DFT results

Calculations on thermal ALD of CoSi2 on Si-terminated CoSi2(111) from Co2(CO)8, then SiH3CH3 (doses: 10 Pa for 2 s then 100 Pa for 10 s, with 5 s purges) with a mean-field microkinetic model on r²SCAN+rVV10//rev-vdW-DF2 (worse than guessing on published processes) (remark: this model missed its lab check; growth from the precursor alone may be false; the model has no sink for the precursor's carbon, so any that stays limits growth; saturation is unsure, as dense layers rebuild the surface; no growth of CoSi2, with solid C favoured; that may be false, as this functional puts deposition too far uphill; not yet steady) yield a net growth per cycle (GPC) of Co at 300 °C of 0.11 atoms/nm² and a net growth per cycle (GPC) of Si at 300 °C of 0.14 atoms/nm².
Calculations on the CoCl2(TMEDA)/SiH3N(CH3)2 thermal ALD process for CoSi on CoSi(100) with mixed Co/Si termination (doses: 10 Pa for 2 s then 100 Pa for 10 s, with 5 s purges, tmeda: tetramethylethylenediamine) with a mean-field microkinetic model on optB88-vdW//rev-vdW-DF2 (worse than guessing on published processes) (remark: this model missed its lab check; growth from the precursor alone may be false; the precursor already loosens a ligand as it lands; the model has no sink for the precursor's carbon, so any that stays limits growth; some by-products' volatility is assumed; unlimited, CVD-like growth from an endless supply of gas, off the film's composition, with solid C favoured; the amount may depend on the film's assumed reach) yield a net growth per cycle (GPC) of Co at 400 °C of 37 atoms/nm² and a net growth per cycle (GPC) of Si at 400 °C of 74 atoms/nm².